Computed values

| Crystal | Symmetry | System | Theory | Remark | Result |
|---|---|---|---|---|---|
| gaseous SiHBr2I | - | name: dibromoiodosilane | CCSD(T)//ωB97X-D3(BJ) | - | vertical IP 9.99 eV; adiabatic ionization energy 9.73 eV |
| α-Al₂O₃(0001) (initially bare) after replacement of 5.1 O/nm² with 2 Cl per O | - | removal of one surface atom as AlCl3(g), 1.37 nm² slab cell | HSE06//r2SCAN+rVV10 | not checked against measurements; a rebuilt layer, which a real surface needn't reach; an upper bound | energy required for removal at the least strongly held site found, any ligands being taken from the surface 0.72 eV |
| gaseous HfCpBr2⁻ | - | singlet, anion of: dibromo(cyclopentadienyl)hafnium | B2GP-PLYP-D3(BJ)//ωB97X-D3(BJ) | a ground state's spin is unsure | E(triplet) − E(singlet) 0.15 eV |
| amorphous In-Ga-Zn-O (In:Ga:Zn = 1:2:1) | - | In atom (bonded to 6 O; 3.87 Å from the defect) at an O vacancy (charge +2; the missing O was bonded to 1 In and 2 Ga; nearest metals Ga at 2.1 Å, In at 2.4 Å, Ga at 2.5 Å, Ga at 3.2 Å and Ga at 3.4 Å) | r2SCAN | not checked against measurements; a learned potential made the glass; without the cell's charged background, about 0.2 eV higher per unit of positive charge; with the core hole its sign may differ | In 1s binding energy shift in the initial-state approximation, relative to the In mean in the pristine film 0.43 eV; initial-state In 1s core-level binding energy shift relative to the same atom in the defect-free structure 0.23 eV |
| silicon (100) surface, 2×1 dimer reconstruction, with one chlorine atom on each dimer atom | - | B2H6 adsorbed, surface cell area 1.18 nm², p = 10 Pa | transition-state theory on HSE06-D3(BJ)//r2SCAN+rVV10 | not checked against measurements | log10(equilibrium coverage) of the molecularly adsorbed species at 250 °C, as a fraction of sites and with reactions neglected -8.6 |
| formation of the Au(NH₃)⁺/Cl⁻ ion pair in electron collisions with free AuCl(NH₃) molecules | - | - | B2GP-PLYP-D3(BJ)//ωB97X-D3(BJ) | not checked against measurements | thermochemical onset at 0 K 7.63 eV |
| gas-phase ion-pair formation e⁻ + Sn(vinyl)4 → Sn(vinyl)3⁺ + C2H3⁻ + e⁻ | - | - | PBE0-D3(BJ)//ωB97X-D3(BJ) | not checked against measurements | thermochemical onset at 0 K 8.78 eV |
| titanium carbide TiC | Fm3̄m | Wᵢ diffusion | HSE06 on r2SCAN geometries | not checked against measurements; a lower, disordered structure isn't counted; a hybrid on so coarse a k-mesh is unreliable in a metal | migration barrier in all three dimensions 2.04 eV |
| CH₂NH₂ adsorbed on the Co/Si termination of CoSi₂(110) | - | - | rev-vdW-DF2 | this method missed its lab check | formation energy referenced to gas-phase CH₄, NH₃ and H₂ 0.18 eV |
| silicon dangling-bond defect with one germanium, one oxygen and one silicon neighbor close to the interface of SiO₂ on Si₀.₅Ge₀.₅(001) strained to the silicon lattice constant | - | 0.7 Å into the Si0.5Ge0.5 from interface 2, total charge 0, reaction: Si• + H2 → Si-H + H | HISS | one path at one site in one model; the released atom ends up bonded, not free; the same calculation in HSE06 missed its lab check | ETS − EIS 0.61 eV; reverse energy barrier 0.72 eV; ΔE_rxn -0.11 eV |
| HfSiO4 | I41/amd | vacancy of Si, in its lowest form at each charge | DD-r2SCAN | the same atoms are lower as another defect; not checked against measurements | transition level ε(0/-) measured from the VBM 3.01 eV; pressure coefficient of ε(0/-1) − EV -2 meV/GPa; pressure coefficient of the energy separation from the (0/-1) level up to the CBM 26 meV/GPa |
| a-HfO₂ with an OH site density of 6.7 sites/nm² | - | inhibitor layer of ethanol (bound by EtOH + OH* → C2H5O* + H2O), in-plane cell area 1.19 nm² | ωB97M-V//r2SCAN+rVV10 | r2SCAN+rVV10 missed its lab check on layers' densities and losses; one patch of a glass that a learned potential made | mean reaction energy of the molecules added between 5 and 5.9 per nm² -0.01 eV; mean reaction energy of the molecules added between 5.9 and 6.7 per nm² 1.06 eV |
| parallel bilayer InSe with AbbA BccB stacking | - | stacking listed bottom to top, anions in uppercase | rev-vdW-DF2 | not checked against measurements | electrostatic potential difference (vacuum above minus vacuum below) -9.5 mV; interlayer shear mode frequency in the rigid-layer approximation 12.9 cm^-1; rigid-layer breathing mode frequency 23.0 cm^-1; V_top − V_bottom (mean electrostatic potential at each layer's atoms) -9.8 mV |
| centrosymmetric orthorhombic (Pbcn) ZrO₂ with Sc dopants on 12.5% and Nb dopants on 12.5% of the metal sites | - | cell and ions relaxed to zero stress, single Zr₂₄Sc₄Nb₄O₆₄ SQS cell | r2SCAN+rVV10 | - | CN_eff(Sc) 5.8; d_mean(Sc), bond length 2.107 Å; CN_eff(Zr) 5.7; d_mean(Zr), bond length 2.091 Å; CN_eff(Nb) 5.5; d_mean(Nb), bond length 1.976 Å |
| RuAl | Pm-3m | dissolved Au, rich limits set by the pure elements or spontaneous vacancies, ignoring other compounds | optB86b-vdW on r2SCAN geometries | the same calculation in r2SCAN missed its lab check; this route is in doubt | equilibrium activation energy Q for diffusion via Ru vacancies in the Ru-rich limit, measured from its lowest-energy site 3.87 eV; Q (V_Al mechanism, equilibrium, Ru-rich, from the most stable site) 6.94 eV; Q (V_Ru mechanism, equilibrium, Al-rich, from the most stable site) 2.61 eV; equilibrium activation energy Q for diffusion via Al vacancies in the Al-rich limit, measured from its lowest-energy site 10.71 eV |
| Si on the Al site at the 180° domain boundary on the (213̄0) plane in wurtzite AlN | - | -2% biaxial basal-plane strain, IDB* whose step shifts kinks spaced 2½ cells apart, defect in charge state +1, 81 Å² of boundary per defect | HSE06 on r2SCAN+rVV10 geometries | not checked against measurements; uncorrected for its images' field, which can attract the wall | domain-wall binding energy of the defect (positive = bound) 0.106 eV; magnitude of ΔE between the domains on either side of the wall 0.000 eV |